DFT results

rhodium (space group Fm3̄m), random substitution of rhodium by bromine, 5.8 for every 100 atomic sites of the perfect crystal
functional: PBEsol
smallest nearest-neighbour separation between bromine atoms: 3.01 Å
shortest Br–Rh distance: 2.46 Å
smallest nearest-neighbour separation between rhodium atoms: 2.58 Å